Computed values

2H-WSe2 (P63/mmc) substitutionally doped with bromine to 3.2×10²⁰ cm⁻³ (1% of the selenium sites), layered bulk, neutral dopants in a periodic supercell, undoped r2SCAN+rVV10 lattice parameters, without SOC
functional: r2SCAN on r2SCAN+rVV10 geometries
remark: not checked against measurements
relative band velocity at EF (doped/undoped, with the dopant-array band-folding correction): 0.84
Bloch spectral weight of the unfolded band at the Fermi level EF: 72 %
proportion of the band's wavefunction weight on Br sites at E = EF: 2.9 %
replaced-atom character of the undoped band at the Fermi surface: 0.3 %

Zn2SnO4 (P4122) with 6.25% Ga substitution for Zn (1.5×10²¹ cm⁻³), neutral dopants periodically arranged on sites of symmetry 2 with 6-fold oxygen coordination, undoped lattice constants from r2SCAN, SOC omitted
functional: HSE06 on r2SCAN geometries
remark: not checked against measurements; another form is close in energy, and other methods may prefer it
relative band velocity at EF (doped/undoped, with the dopant-array band-folding correction): 1.03
Bloch spectral weight of the unfolded band at the Fermi level EF: 99 %
proportion of the band's wavefunction weight on Ga sites at E = EF: 1.7 %
replaced-atom character of the undoped band at the Fermi surface: 1.1 %

InGaZnO4 (space group R3m) doped with 1.4×10²¹ cm⁻³ Ta on 11.1% of the Ga sites, crystalline, separate Ga and Zn layers, periodic dopants (q = 0, site sym. m), undoped r2SCAN cell, w/o SOC
functional: DFT (r2SCAN)
remark: not checked against measurements; another form is close in energy, and other methods may prefer it
relative band velocity at EF (doped/undoped, with the dopant-array band-folding correction): 0.98
Bloch spectral weight of the unfolded band at the Fermi level EF: 94 %
proportion of the band's wavefunction weight on Ta sites at E = EF: 2.3 %
replaced-atom character of the undoped band at the Fermi surface: 2.0 %